Within PBEsol + SOC, Ni2ZrSb (space group P63/mmc) is found to have a root mean square Fermi speed of 0.27 ×10⁶ m/s, a coupling weighted logarithmic mean phonon energy of 15 meV, a coupling weighted root mean square phonon energy of 18 meV, a lambda times mean square phonon energy of 130 meV², a phonon energy below which half of lambda lies of 15 meV and a highest phonon energy of 30 meV.
Within HSE06 + SOC, mobile holes (h⁺) in LuIrSi (space group Pnma, #62) is found to have a highest power factor over relaxation time (600 K) of 0.00079 ×10¹⁰ W/(m K² s) and a highest power factor over relaxation time (900 K) of 0.0094 ×10¹⁰ W/(m K² s).